Simulation summary

When Tl2CeP2S7 (P21/c) is calculated with vdW-DF3-opt2 (remark: in its own antiferromagnetic order), the total magnetic moment per atom is 0.0 μ_B/atom.
We ran r2SCAN+rVV10 on gadolinium hexaboride (GdB$_6$) (Pm$\bar{3}$m) (remark: in its own antiferromagnetic order) and found that its total magnetic moment per atom is 0.0 μ_B/atom.
We ran r2SCAN+U+rVV10 on titanium(III) oxybromide (TiOBr) (Pmmn) (remark: in its own antiferromagnetic order) and found that its total magnetic moment per atom is 0.0 μ_B/atom.
When triuranium silicide (U$_3$Si) (I4/mcm) is calculated with LDA, the total magnetic moment per atom is 0.0 μ_B/atom.